Calculated properties

At the DFT (PBEsol) level, AgAl5Se8 (space group P-42m) shows a C33 of 44.77 GPa, a C44 of 18.84 GPa, a maximum zone-centre vibrational frequency of the computational cell of 418.9 cm⁻¹, a νH of 0.287, a speed of sound (longitudinal, polycrystalline) of 3.816 km s⁻¹ and a shear sound speed (polycrystalline) of 2.087 km s⁻¹.